* AgAl (11-20) in R-3m, #166, film thickness 8.9 Å: DFT-PBE workfunction 4.38 eV
* Ga4TeSe2S in P3m1, #156: DFT (LDA) calculated largest energy gap near the Fermi level 0.397 eV, calculated E_LUMO − E_HOMO 0.397 eV